Computed values

| formula | case | functional | remark | PAW-sphere p spin population of the atom [electrons] |
|---|---|---|---|---|
| corundum (Al2O3) | complex of an aluminum-site vacancy and hafnium substituting for aluminum, charge +1, spin 3/2, about C1 symmetry, nucleus: O with 3 Al at 1.87 to 1.95 Å, with the most spin | HSE | the ground state is unsure | 0.656 |
| m-HfO2 | complex of nitrogen substituting for oxygen and calcium substituting for hafnium, charge 0, spin 1/2, on the O site with 3 Hf at a mean 2.08 Å, about C1 symmetry, nucleus: N with 1 O at 1.37 Å, 2 Hf at 2.28 to 2.40 Å and 1 Ca at 2.43 Å, part of the defect and with the most spin | HSE | - | 0.476 |